DFT results

- TaNbPd₂ in P4/mmm, No. 123: MACE-MPA-0 (machine-learned potential) (remark: without LO-TO splitting) highest phonon wavenumber at q = 0 (without LO–TO splitting) 196 cm^-1
- CdInPS in R3m: r2SCAN calculated lowest direct band-gap energy E_dir 1.146 eV
- Sr2CuO2Se in P4/mmm: LDA+U electronic DOS in a window of about ±0.4 eV centered on the Fermi energy 0.332 states/eV per atom
- YZr₃ in P4/mmm, No. 123: r2SCAN atomic volume 25.5 Å³/atom
- MnAl in P4/mmm, No. 123, at 15 GPa: PBEsol spin polarization near the Fermi level -83.33 %, largest single-site spin moment (m_max) 1.749 μ_B [measured: MnAl (τ, P4/mmm) at ambient pressure: ordered moment 1.94 μB (for Mn)]
- MgHfAu₂ in Fm-3m, No. 225: HSE06 enthalpy of formation -0.57 eV atom⁻¹
- Au₅Ni in P4/mmm, No. 123: r2SCAN c33 176.8 GPa, c44 39.06 GPa, ν (Hill average) 0.418, longitudinal wave speed c_L in a polycrystal 3.346 km/s, transverse wave speed c_T in a polycrystalline solid 1.253 km/s, θ_D from elastic constants 166.9 K
- Mg₃Mn₃Se₄Te₂ in P3m1, No. 156, +3% biaxial strain in the (0001) plane: PBEsol (remark: not the ground state) magnetic moment 1.25 μB/atom
- Pb₄Hg₂Se₄TeS in Cm, No. 8, on the lattice of Cd4Hg2Se4TeS: HSE06 calculated band gap E_g 0.63 eV
- Ti2PtCuAl2 in P-6m2: MACE-MPA-0 (machine-learned potential) enthalpy of formation -0.62 eV atom⁻¹
- BaCaPbBi in Pmmm, No. 47: PET-OMAD-S (machine-learned potential) frequency of the lowest Γ-point optical mode (negative values denote imaginary frequencies) 43.06 cm^-1
- Mg₄SnSiO₈ in I-4, No. 82: MACE-MPA-0 (machine-learned potential) enthalpy of formation -2.58 eV atom⁻¹